First-principles data

compound, symmetry, case, theory, result
WMo₃O₆, "R3, rhombohedral", -, r2SCAN+U, largest atom-resolved magnetic moment 1.70 μ_B; magnetisation μ0M 0.00 T; E(lowest non-FM order) − E(FM) -237 meV per magnetic atom
KBaInMoO₆, "F-43m, cubic", -, "Meep, on r2SCAN with the gap of HSE06", wire-grid extinction ratio (ER) at λ = 248 nm 38.4 dB; optical transmission through the wire-grid polarizer (WGP) at 248 nm 43 %
Fe₂BeAs₂, "P2₁/m, monoclinic", -, r²SCAN, shear modulus of elasticity 44 GPa; E-modulus 112 GPa
Nb₅TcNi₂B₆, "Cm, monoclinic", spin-orbit: if heavy, "phonons alone in r2SCAN, at 300 K", "resistivity due to phonon scattering at 300 K, calculated with the r2SCAN functional and any correction for spin-orbit interaction 41.65 micro-ohm cm; r2SCAN electron mean free path at 300 K, including any spin-orbit correction 4.9 nm"